Calculated properties

Compound; Symmetry; Case; Functional; Remark; Result
SrAl2As2(10-11) surface; P63/mmc, no. 194; -; DFT (r2SCAN); -; surface energy 0.84 J/m2
Cd2SbAs3(31-1) surface; C2, no. 5; -; r2SCAN+rVV10; -; surface energy 0.63 J/m2
Pd4Pt16As5Se11(11-1) surface; P1, no. 1; -; DFT (r2SCAN); -; surface energy 1.00 J/m2
AuAlGeTe4; I-4, no. 82; temperature: 300; r2SCAN+rVV10; -; "lattice thermal conductivity in its best direction at 300 K by the Boltzmann equation in r2SCAN 1.38 W/(m K); mean lattice thermal conductivity with one isotope of each element at 300 K by the Boltzmann equation in r2SCAN 1.35 W/(m K); share of the heat-carrying phonons' scattering that is by four-phonon collisions at 300 K by the Boltzmann equation in r2SCAN 14.8 %; free path beyond which half of the heat is carried at 300 K by the Boltzmann equation in r2SCAN 55.4 nm; lattice thermal conductivity along a at 300 K by the Boltzmann equation in r2SCAN 1.38 W/(m K); lattice thermal conductivity along b at 300 K by the Boltzmann equation in r2SCAN 1.38 W/(m K)"
MgZnO2; Cmmm, no. 65; -; DFT (r2SCAN); -; net magnetic moment 0.00 μB/atom
Mg2ZnN2; I4/mmm, no. 139; -; DFT (r2SCAN); -; "shear modulus 31 GPa; Young's modulus 84 GPa"
LiBaH3 (lithium barium hydride); Pm-3m, no. 221; (110) slab; DFT (r2SCAN); may be polar; surface energy 1.68 J/m2
CoRu3Sb9Te3; R3; -; DFT (r2SCAN); -; formation energy -0.26 eV/atom